Simulation summary

[PBE0-D3(BJ)] gaseous WBr6: permanent electric dipole moment = 0.00 D, energy of the highest occupied molecular orbital = -8.17 eV, calculated HOMO-LUMO energy gap = 3.10 eV, zero-point vibrational correction = 13.4 kJ/mol, S° at T = 298 K = 474 J/(mol K), harmonic IR peak position of the most intense band = 249 cm-1
[DFT (r2SCAN)] silicon, N–vacancy pair (V_Si–N_Si), net spin 1 μB at charge 0 and 0 μB at charge -1 (remark: the spin is unsure; this method missed its lab check): trap level Et − Ev (0/-1) = 0.57 eV, trap depth Ec − Et (0/-1) = 0.20 eV